Simulation summary

| Crystal | Space group | Functional | Remark | Formation energy [eV/atom] |
|---|---|---|---|---|
| trigonal NbTaS₂Se₂ | P3m1 | HSE06+D3(BJ) | - | -1.10 |
| orthorhombic barium silver tin telluride BaAg₂SnTe₄ | I222 | r2SCAN | - | -0.66 |
| HfVCN | Pmn21 | PBEsol | - | -0.83 |
| trigonal indium gallium telluride In₂GaTe₃ | P3̄m1 | PET-MAD-S 1.6 (machine-learned potential) | - | -0.35 |
| rhombohedral barium strontium lanthanum oxide Ba₂SrLa₄O₉ | R3 | AM05 | doubtful: it includes the strain energy of another functional's geometry | -3.01 |
| rhombohedral Sr-Cu compound SrCu | R3̄m | rev-vdW-DF2 | - | -0.12 |
| ScCuIn | P63/mmc | AM05 | - | -0.35 |
| rhombohedral Sn₇STe₆ | R3̄m | PBEsol | - | -0.31 |